Simulation summary

Q: What does r2SCAN+rVV10 give for tetrakis(dimethylamido)hafnium adsorbed on a full inhibitor layer of (dimethylamino)dimethyl(octyl)silane (bound by SiMe2(nOct)(NMe2) → SiC12H28N* + ½ H2; 1.3 per nm²), less one molecule per cell, on bare Cu(111) (1.48 nm² cell)?
A: The shortest distance from the molecule's Hf to the surface's Cu is 3.19 Å, the shortest distance from the molecule's N to the surface's Cu is 2.08 Å, the z-position of the precursor Hf relative to the top heavy atom of the undisturbed layer is -1.6 Å and the adsorbate net charge from Bader analysis is 0.04 e.